Computed values

crystal & system & method & remark & E$_{TS}$ − E$_{IS}$, with the reactants adsorbed separately as the initial state [eV] \\
\hline
N$_{2}$H$_{4}$* + F* -> NH$_{2}$NH* + HF* on Pt (111) & - & r²SCAN+rVV10//rev-vdW-DF2 & the same calculation in rev-vdW-DF2 missed its lab check; a lower minimum lies just before the saddle; the top lies below the separated reactants or products & -0.50 \\
the reaction HI* + O* → OH* + I* on Al/Cu-terminated η2-CuAl(001) (axes b < c < a) & - & RPBE//rev-vdW-DF2 & - & 0.36 \\
reaction Ir(C2H4)2(Cp)* + O* → Ir(cyclo[CCHCHCHCH])(C2H4)2* + OH* on Ir(111) precovered with 5.0 O per nm² & 1.61 nm² of surface per periodic cell & RPBE//rev-vdW-DF2 & a lower path, on which other bonds change too, may exist & 0.78 \\
reaction H2* + Cl* → HCl* + H* on Ni-terminated δ-Ni2Si(100) (axes b < a < c) precovered with 5.7 Cl per nm² & 1.05 nm² of surface per periodic cell & r²SCAN+rVV10//rev-vdW-DF2 & the same calculation in rev-vdW-DF2 missed its lab check on clean surfaces' barriers & 1.20 \\
the reaction TiCpCl3* + H* → TiCpCl2* + HCl* on Si-terminated C54-TiSi2(111) precovered with 13.9 H per nm² & 1.36 nm² cell & rev-vdW-DF2 & this method missed its lab check on clean surfaces' barriers; the surface itself rearranges; may include a further rebuilding of the surface & 1.49 \\
reaction H2* + Cl* → HCl* + H* on Al-terminated D023-ZrAl3(110) & - & optB88-vdW//rev-vdW-DF2 & the same calculation in rev-vdW-DF2 missed its lab check; DFT didn't follow the whole path & 1.57 \\
Ni(CH$_{2}$CHCH$_{2}$)$_{2}$* + H* → Ni(CH$_{2}$CHCH$_{2}$)* + CH$_{3}$CHCH$_{2}$* reaction on Al/Ni-terminated NiAl(110) predosed to 10.7 H per nm² & 0.94 nm² of surface per periodic cell & r²SCAN+rVV10//rev-vdW-DF2 & the same calculation in rev-vdW-DF2 missed its lab check on clean surfaces' barriers; the layer rearranges into a higher form than its reference, and a lower one may exist & 1.10 \\
reaction Rh(acac)(CO)2* + O* → Rh(acac)(CO)* + CO2* on Rh(100) & acac: acetylacetonate & RPBE//rev-vdW-DF2 & - & 1.40 \\
reaction Ni(dmap)2* + H* → Ni(dmap)* + Hdmap* on Ni/Si-terminated NiSi(010) (axes b < a < c) & Hdmap: 1-dimethylamino-2-propanol, dmap: 1-dimethylamino-2-propoxide & optB88-vdW//rev-vdW-DF2 & the same calculation in rev-vdW-DF2 missed its lab check; the surface itself rearranges; the path's real top is probably higher; only an estimate, as no saddle converged & 0.91 \\
elementary step WCl$_{6}$(ads) + H(ads) → WCl$_{5}$(ads) + HCl(ads) on tetragonal WSi$_{2}$(112) (Si termination) precovered with 7.2 H nm⁻² & 1.24 nm² of surface per periodic cell & rev-vdW-DF2 & this method missed its lab check on clean surfaces' barriers; the layer rearranges into a higher form than its reference, and a lower one may exist; a ligand has nearly left the adsorbed molecule & 2.06 \\
step MoF$_{5}$* + H* → MoF$_{4}$* + HF* on Si-terminated Mo$_{3}$Si(110) at a pre-existing H coverage of 14.8 per nm² & 1.35 nm² of surface per periodic cell & RPBE//rev-vdW-DF2 & the layer rearranges into a higher form than its reference, and a lower one may exist; it may split as it lands; only an estimate, as no saddle converged & 1.95 \\
the reaction AlH2* + CuCl* → AlH2Cl* + Cu* on Al/Cu-terminated θ-CuAl2(101) & - & RPBE//rev-vdW-DF2 & - & 0.30 \\
reaction Ru(CH2CHCH2)2(cod)* + O* → Ru(CH2CHCH2)(cod)* + CH2CHCH2O* on Ru(0001) precovered with 7.5 O per nm² & 1.59 nm² cell, cod: 1,5-cyclooctadiene & RPBE//rev-vdW-DF2 & the barrier may be too high, as the path starts above the reactants' lowest state; only an estimate, as no saddle converged & 2.06 \\
the reaction ZrF* + H* → Zr* + HF* on Si-terminated ZrSi2(021) (axes c < a < b) & - & RPBE//rev-vdW-DF2 & the saddle is only one stage's, and another may be higher; DFT didn't follow the whole path; the top lies below the separated reactants or products & 2.50 \\
reaction MoCp2* + H* → Mo(Cp)* + CpH* on Mo/N-terminated β-Mo2N(001) & - & r²SCAN+rVV10//rev-vdW-DF2 & the same calculation in rev-vdW-DF2 missed its lab check; an adsorbate's ring lies on the surface, and has nearly left its metal; a lower path, on which other bonds change too, may exist; only an estimate, as no saddle converged & 2.31 \\